We ran HISS on a single O$_2$ molecule in an interstitial position in amorphous InGaZnO$_4$ cooled from the melt at 3 K/ps (site: beside a void, form at q = 0: triplet O$_2$, metal bonds: none on either O) (remark: a learned potential made the glass; not checked against measurements, and a related check on crystals missed; one site in one model) and found that its transition level below conduction band (0/-2) is 1.03 eV, its transition level below conduction band (0/-1) is 1.25 eV and its transition level below conduction band (-1/-2) is 0.82 eV.